PBEsol ΔSCF on r2SCAN+rVV10 geometries predicts that a surface Hf atom (bonded to 4 F and 4 O; 2.2 Å below the adsorbate-free surface's top heavy atom) beside intact adsorbed NH3 on F-terminated m-HfO<sub>2</sub>(-111) (18.3 F nm⁻²) (adsorbed at an areal density of 0.76/nm²) (remark: its lab check passed, but had no case like this; the surface is metastable, as it has a lower form; its calibration, in a metal, may not carry over; a bond of the surface opens; less sure for a transition metal in a compound) has a core-level Hf 4f7/2 binding energy (from the vacuum level of the adsorbate-free surface, calibrated to one measured line) of 24.32 eV.